DFT results

According to r2SCAN, AgPS3 in #136 has a non-SOC r2SCAN band gap of 1.71 eV.